First-principles data

- MgHgZn2S4 [No. 121]: r2SCAN meta-GGA energy separation to the next conduction band at the CBM 1.87 eV, minimum energy spacing between the highest and second-highest valence bands near the band edge 0.00 eV, effective hole mass m_h* along the direction of smallest mass 0.86 m₀, effective hole mass m_h* along the direction of largest mass 1.01 m₀, depth of the highest opposite-spin valence state below the valence band maximum 0.00 eV, vertical energy spacing from the valence band edge to the next band below 0.00 eV
- Tc2Al(110) slab [No. 139]: r2SCAN meta-GGA γ_surf 2.59 J/m2
- YZr4Ru5 [No. 123]: r2SCAN meta-GGA bulk modulus 171 GPa
- Zr3TaSi2(131) slab [No. 42]: r2SCAN meta-GGA γ_surf 2.24 J/m2